{"compound": "Zr2Co2In", "space_group": "No. 127", "method": "DFT (r2SCAN)", "formation energy [eV/atom]": -0.35}
{"compound": "InSn2S4", "space_group": "No. 65", "method": "DFT (r2SCAN)", "formation energy [eV/atom]": -0.53}